First-principles data

Within DFT-HSE06, CaAg₄P₂ (calcium silver phosphide) (Cmmm) (biaxially strained by -1.6% in the (001) plane) is found to have a lowest optical phonon at the zone centre (negative if imaginary) of 69.91 cm⁻¹.